First-principles data

* BaMg2AuAg (100) surface [I4mm], 8.9 Å thick film: PBEsol+D3(BJ) density of states N(E) averaged over approximately E_F ± 0.2 eV 0.589 states/eV per atom
* Zr6In2N (111) surface [Fm-3m], 20.6 Å thick film: r2SCAN+SOC density of states N(E) averaged over approximately E_F ± 0.2 eV 1.189 states/eV per atom
* Y6RhZn5 (010) surface [Cmmm], 14.8 Å thick film: HISS density of states N(E) averaged over approximately E_F ± 0.2 eV 0.538 states/eV per atom
* FePt2Ni, thin (100)-oriented layer, thickness: approx. 9 Å: HLE17 density of states N(E) averaged over approximately E_F ± 0.2 eV 0.820 states/eV per atom, spin polarization near the Fermi level -68.88 %, maximum local spin moment 3.271 Bohr magnetons